Calculated properties

compound	space group	system	method	remark	result
Ge substituting for Cu at the Σ5 (310)[001] symmetric tilt grain boundary in fcc Cu	-	one Ge atom per 0.20 nm² of boundary, pulled along its normal at 0 K with the lateral lattice held, 40-site bicrystal 3.6 Å across at its narrowest with boundaries 12 Å apart, strain counted from the clean bicrystal's length	DFT (r2SCAN)	-	Cu–Cu distance across the most strained bond at 0% strain 2.92 angstrom; largest interstitial hole radius at 0% strain, measured to the nearest atom centre 2.0 angstrom
Nb_5/NH-TiN(111) (full NH layer on the next N sites)	-	-	r2SCAN+rVV10	an idealized termination; this method missed its lab check; reactions weren't searched for, so a lower one may exist	relative energy of the surface-bond-cleaving geometry versus the lowest-lying intact geometry -9.92 eV
aqueous conversion of [Sn(C2H8NO)2(OH)2]²⁺ (distorted seesaw, singlet, ligand bound by 2 alcohol OH, protonated at amine N ×2 and coordinated alcohol O ×2) to [Sn(C2H7NO)(C2H8NO)(OH)]²⁺ (seesaw, singlet, ligand bound by 2 alcohol OH and 1 amine N, protonated at amine N and coordinated alcohol O ×2)	-	balanced by liquid water; ligand, in any protonation state: ethanolamine	r2SCAN-D4/SMD//B3LYP-D4 with no outer waters	not checked against measurements	standard free energy change ΔG° at 25 °C 7.5 kJ/mol
cobalt monosilicide	P2$_1$3	self-supporting film (orientation (110), thickness 0.62 nm), 12 layers, Si on both surfaces, cut plane 0.58 Å above the next Co/Si layer, 3.7 N per nm² as an ordered adlayer on the top surface, 300 K, current in the [001] direction	PBEsol on rescaled r2SCAN geometries	not checked against measurements; functionals differ widely on its moments	ballistic conductance divided by width (G$_b$/W) 2.59 G₀/nm; G$_{ballistic}$/A 0.324 ×10¹⁵ S/m²; specific ballistic conductance (G/A) divided by its bulk value 4.28; conductivity normalised by its bulk value at the same constant τ 3.16; relative contribution of the majority spin channel to the total ballistic conductance 53 %; ballistic conductance normalised by that of the bare film for the same transport direction 0.673
reaction Al(N(CH3)2)3* → Al(N(CH3)2)2* + N(CH3)2* on Al-terminated θ-CuAl2(001) precovered with 8.2 Cl per nm²	-	supercell area of 1.83 nm²	harmonic transition-state theory on RPBE//rev-vdW-DF2	the surface itself rearranges; the layer rearranges into a higher form than its reference, and a lower one may exist; getting through the layer probably has a higher barrier; only an estimate, as no saddle converged; may be too fast, as any rise to the separated fragments isn't counted; the reactant is unbound in this method, so this means little	log10(k$_1$/s⁻¹), forward step, T = 200 °C -26.6; log10(k$_1$/s⁻¹), forward step, T = 300 °C -20.5; log10(k$_1$/s⁻¹), forward step, T = 400 °C -16.2
HfOF$_2$ in amorphous form	-	reaction Hf* + 4 F* + 3 HCOOH(g) → Hf vacancy + HfF(HCOO)3(g) + 3 HF(g) at a top Hf atom (originally bonded to 6 F), 1.39 nm² supercell	ωB97M-V//r2SCAN+rVV10	r2SCAN+rVV10 missed its lab check on which materials etch; one site of one small amorphous model	ΔE$_{overall}$ per atom removed 3.36 eV
surface reaction CCCHCHO_ads → CHCHCC_ads + O_ads on single-crystal Rh(100)	-	-	RPBE//rev-vdW-DF2	not checked against measurements	Δ$_r$E for separately adsorbed species 0.00 eV
thermal ALD of Ru on Ru(10-11) from Ru(acac)3, then B2H6	-	doses: 10 Pa for 2 s then 100 Pa for 10 s, with 5 s purges, acac: acetylacetonate	a mean-field microkinetic model on rev-vdW-DF2 (worse than guessing on published processes)	this model missed its lab check; the precursor already loosens a ligand as it lands; the model has no sink for the precursor's carbon, so any that stays limits growth; no growth of Ru, with solid B favoured; that may be false, as this functional puts deposition too far uphill	net growth per cycle of ruthenium at a deposition temperature of 200 °C 0.00 atoms/nm²; net growth per cycle of ruthenium at a deposition temperature of 300 °C 0.00 atoms/nm²; net growth per cycle of ruthenium at a deposition temperature of 400 °C 0.00 atoms/nm²
tetragonal strontium titanium oxide	I4/mcm	rhenium at the titanium position (Re$_\text{Ti}$), charge +2, spin 1/2, about C1 symmetry, nucleus: O with 1 Re at 1.96 Å, 1 Ti at 1.99 Å and 2 Sr at 2.73 to 2.80 Å, 1.96 Å from the atom with the most spin	r2SCAN on HSE06 geometries	some of the distortion may be the host's own; in a test radical the isotropic part was over 25% off the all-electron value	a$_{iso}$(¹⁷O) -5.59 MHz; anisotropic part b of the ¹⁷O hyperfine interaction (A∥ = a$_{iso}$ + 2b) -7.96 MHz
amorphous multicomponent oxide with In, Ga and Zn cations in a mole ratio of 3:2:1	-	O atom (bonded to 3 In and 1 Ga; 2.83 Å from the defect) at interstitial H (charge -1; as a hydroxyl; nearest metals In at 2.6 Å, Zn at 2.6 Å, In at 2.7 Å, Ga at 2.8 Å and Ga at 3.0 Å)	DFT (r2SCAN)	not checked against measurements; a learned potential made the glass; it may ionize in a larger cell; metals trap two of the electrons, and in HSE06 such forms are almost never as stable as charge +1; without the cell's charged background, about 0.2 eV higher per unit of positive charge; with the core hole its sign may differ	initial-state O 1s core-level shift (CLS) from the mean O binding energy in the defect-free film -0.04 eV; ΔE$_B$(O 1s, initial state) with respect to the same site in the defect-free cell -0.06 eV
Si2CN4	Aea2	Sc on Si's site, with chemical potentials relative to the elements of -4.75 eV for Sc and -2.98 eV for Si	r2SCAN with HSE06 band edges	the host itself is unstable; the chemical potentials are unsure; not converged with the cell's size; the defect may not keep this charge in a larger cell; not checked against measurements	defect formation energy at the valence band maximum (q = -2) 10.67 eV
w-aluminum nitride	-	iridium at the aluminum position (Ir$_\text{Al}$), charge 0, spin 1, about C3v symmetry, nucleus: N with 4 Al at 1.87 to 1.90 Å, 4.79 Å from the atom with the most spin, mean of 6 alike	hybrid DFT (HSE06)	-	p contribution to the site's PAW-sphere spin magnetisation 0.006 electrons
the second intermediate in the aqueous cleavage of the Si-Si bond of SiF3-SiF3 (a cluster model of silicon) by OH⁻	-	3 further explicit waters, etchant at 1 mol/L, associative path; at this point: with the bond broken and a new group on the center	B3LYP-D4/C-PCM	-	length of the Si–Si bond to the leaving group 4.443 angstrom; internuclear separation R(Si–O) of the new bond 1.581 angstrom; entering group–reaction centre–leaving group bond angle 79 °
amorphous In-Ga-Zn oxide (In:Ga:Zn = 5:1:3)	-	Ga atom (bonded to 4 O; 3.15 Å from the defect) at an O vacancy (charge +2; the missing O was bonded to 2 In and 2 Zn; nearest metals Zn at 1.8 Å, Zn at 2.0 Å, In at 2.4 Å, In at 2.4 Å and Ga at 3.1 Å)	DFT (r2SCAN)	not checked against measurements; a learned potential made the glass; includes a lasting rearrangement of the glass; without the cell's charged background, about 0.2 eV higher per unit of positive charge; with the core hole its sign may differ	initial-state Ga 1s core-level shift (CLS) from the mean Ga binding energy in the defect-free film 0.35 eV; ΔE$_B$(Ga 1s, initial state) with respect to the same site in the defect-free cell 0.39 eV
gaseous IrO(OH)2	-	name: dihydroxooxoiridium	binary-encounter-Bethe (BEB) theory on Hartree-Fock orbitals with an ωB97M-V threshold	not checked against measurements	total electron ionization cross section at 10 eV 0.0136 Å²
single water molecule introduced into a-Ga$_2$O$_3$ (remaining whole or reacting to form two -OH groups)	-	at a site beside a void where it rests at charge 0 as two hydroxyls, with O bonded to Ga at 1.89 Å, Ga at 2.10 Å, and O bonded to Ga at 1.87 Å, Ga at 1.90 Å	DD-PBE0	a learned potential made the glass; not checked against measurements, and a related check on crystals missed; one site in one model; includes a lasting rearrangement of the glass	energy difference ΔE (two hydroxyls minus intact molecule) -0.70 eV
freestanding (210)-oriented brookite (Pbca) TiO$_2$ film 4 cation layers thick	-	indexed in a 9.2 × 5.4 × 5.1 Å basis, double-sided HF adsorption, 4 per side per 73 Å² cell	r2SCAN+rVV10	not checked against measurements; sensitive to the arrangement of H; the k-mesh can miss a band edge	electron affinity measured from the bulk E$_C$ to the mean of the two surface vacuum levels 5.03 eV
amorphous LaAlO$_3$ network	-	reaction Al-O + NH3 → Al-NH2 + H-O of one molecule with one Al-O bond, at one 1.78 Å bond picked for a low transition state, with the attacked Al bonded to 4 O, and the leaving O to 2 Al and 2 La at angles of 99°, 109° and 136° to the bond, with the molecule beside it, before it reacts	r2SCAN+rVV10	a learned potential made the glass; other bonds change too	Bader atomic charge Q of the attacked aluminum centre 2.49 e; Bader effective charge of the departing O atom -1.50 e; q$_{Bader}$(N of the molecule) -1.38 e; q$_{Bader}$(transferred H) 0.51 e
CH4 adsorbed on bare InAs(110)	-	coverage 0.64 per nm², intact	r2SCAN+rVV10	this method missed its lab check	adsorption energy E$_{ads}$ (negative = exothermic) -0.21 eV
amorphous In-Zn-O with In:Zn = 1:5	-	O atom (bonded to 1 In and 3 Zn at 1.93 to 2.18 Å), sample 3, generated by quenching, no defect introduced	DFT (r2SCAN)	such values missed their lab check; a learned potential made the glass	oxygen-17 quadrupolar coupling C_Q -4.63 MHz; η$_Q$ 0.47
the reaction CH3CH2I* → CH3CHI* + H* on Mo(110) precovered with 1.7 C6H6 per nm²	-	1.75 nm² cell	rev-vdW-DF2	this method missed its lab check on clean surfaces' barriers; only an estimate, as no saddle converged; a reactant or product has no intact minimum; further bonds break past the saddle	E$_{TS}$ − E$_{IS}$, with the adsorbed reactant as initial state 0.20 eV
the N-terminated rock-salt TaN(111) / Al-terminated θ-CuAl2(110) junction	-	listed from the bottom up, matched at 7:3 surface cells, strained by up to 1.6%, each crystal's close-packed rows turned from the last one's by 17°	RPBE	the same calculation in r2SCAN missed its lab check; an idealized interface; a layer is distorted or partly rebuilt; counted to the lower form of the bare face	work of adhesion of CuAl$_2$ on TaN 0.61 J/m²
AlP	F-43m	in shear on (111) along [11-2], other stresses relaxed	DFT (r2SCAN)	-	shear stress (true) at 21% applied shear strain 5.91 GPa; shear stress (true) at 24.5% applied shear strain 6.45 GPa; shear stress (true) at 28% applied shear strain 6.94 GPa; shear stress (true) at 31.5% applied shear strain 7.38 GPa; shear stress (true) at 35% applied shear strain 7.74 GPa; shear stress (true) at 38.5% applied shear strain 7.96 GPa
MgZnO2	Pmc21	Sc on Zn's site, an ordered alloy	DD-RSH-CAM	-	minimum Sc–O interatomic distance in charge state +1 1.97 angstrom; Sc off-site displacement, q = +1 0.05 angstrom